formula, case, method, remark, result
a-Al2O3 (7.2 OH/nm²), "N atom (in NH; bonded to H, and to O of the surface; accepting an H bond from O) of reacted atomic N (turned into NH (with H from the slab, on O)), coverage 0.90 per nm²", r2SCAN ΔSCF on r2SCAN+rVV10 geometries, "not checked against measurements; one small patch, and a learned potential made the glass; the surface is metastable, as it has a lower form; other products may be lower; about the mean of a spin-split line", initial-state N 1s chemical shift referenced to N bonded to 3 H atoms in the free NH3 molecule 1.85 eV
Al0.25Ga0.75N/Si3N4 heterostructure formed on the polar surfaces of Al0.25Ga0.75N, N atom (bonded to 1 H at 1.02 Å and 2 Si at 1.75 to 1.81 Å; 2.7 Å from the defect's centre; 2.2 Å into the amorphous Si3N4 from the interface at the N face (000-1) of Al0.25Ga0.75N) at an N vacancy (charge 0; spin moment 1 μB; 3.7 Å into the amorphous Si3N4 from the interface at the N face (000-1) of Al0.25Ga0.75N) in a stack, PBEsol ΔSCF on HSE06 geometries, atoms' shifts narrowly missed their lab check; one small model of the interface; the carrier is trapped on other atoms nearby, initial-state component of the N 1s CLS vs. the same atom in the defect-free cell -0.05 eV; final-state contribution to the N 1s core-level shift relative to the same atom without the defect 0.02 eV